First-principles data

formula & symmetry & system & method & remark & substitution energy [eV] \\
\hline
rhombohedral Cu₆Pd & No. 166 & substitutional silver on the copper site (AgCu) (site 3 of 3), sublattice concentration 1/24 & rMS-RPBEl & doubtful: it includes the strain energy of another functional's geometry & 0.24 \\